DFT results

GGA-PBEsol predicts that TaNb3As2P2 (Cm) has a formation energy of -0.90 eV/atom.

r2SCAN+D3(BJ) gives CdSn3O4 (Amm2) a formation energy of -1.30 eV/atom.

HSE gives CoCuAl2 (Cmme) (remark: doubtful: it includes the strain energy of another functional's geometry) a formation energy of -0.28 eV/atom.

PET-OMAD-S (machine-learned potential) predicts that MoAl7 (P2/m) has a formation energy of -0.07 eV/atom.